At the r2SCAN+rVV10 level, Ba₃Bi₂TeO₉ (space group No. 165) shows a formation energy per atom of -2.17 eV/atom.
At the G0W0@r2SCAN level, yttrium gallium garnet (YGG) (gap: G0W0) shows a calculated minimum direct G0W0 band gap without excitonic effects of 6.05 eV.
According to r²SCAN, Ca3Ga2Ge4O14 (space group C2) has a calculated energy gap of 3.95 eV.
At the HSE level, ZnBeSe2 (space group I-42d) shows a calculated energy gap of 3.61 eV.
At the r²SCAN level, RbScO2 (space group R-3m) shows a D_calc of 4.60 g/cc, a decomposition energy (negative if stable) of -22 meV/atom and an atomisation energy per atom of 5.53 eV/atom.
At the PBE0 level, Ba₂Ga₆O₁₁ (space group No. 58) shows a high-frequency dielectric constant ε_∞ of 3.30, a lowest optical phonon frequency at Γ of 33 cm⁻¹ and a highest optical phonon frequency for q → 0 including the nonanalytic term of 814 cm⁻¹.
According to r2SCAN with the gap of HSE06, with independent particles, In₆ReO₁₂ (space group No. 148) has an extinction coefficient k of the film at 248 nm of 1.17 and a film n at 248 nm of 2.05.
At the r²SCAN level, HoRu₃C (space group No. 221) shows a compression modulus of 237 GPa.
At the anisotropic Eliashberg theory in r2SCAN level, PrSi (space group Pnma) shows a T_c (anisotropic Eliashberg, r2SCAN, any SOC correction included) of 0.4 K.
According to r²SCAN, HfMn3 (space group I4mm) has a compression modulus of 83 GPa.
At the r2SCAN+rVV10 level, the (211) surface of TeI3Cl (space group Pmn21) shows a surface energy of 0.18 J m⁻².
According to r²SCAN, the (001) surface plane of ThSiTe (space group No. 139) has a surface energy of 0.19 J m⁻².